DFT results

yttrium scandium aluminum nitride (Y2ScAlN4) [I4/mmm]; DFT (PBE); B0 173 GPa
Sr2CaAsBr3 [P4/mmm]; PET-OMat-S (machine-learned potential); B0 33 GPa
CaSbAsO6 [P312]; MACE-MPA-0+D3(BJ) (machine-learned potential); B0 119 GPa
MgZnGe2O6 [R3]; SevenNet-l3i5 (machine-learned potential); B0 161 GPa
indium gallium selenide (InGaSe2) [R3m]; PET-OMAD-S+D3(BJ) (machine-learned potential); B0 36 GPa
Ti4Pt4Sn3Pb [P-43m]; MACE-MPA-0 (machine-learned potential); B0 127 GPa
Al5InAs5P [Cm]; GFN1-xTB (tight binding); B0 66 GPa
lanthanum aluminum gallium oxide (La4AlGa3O12) [R-3]; MACE-MPA-0 (machine-learned potential); B0 176 GPa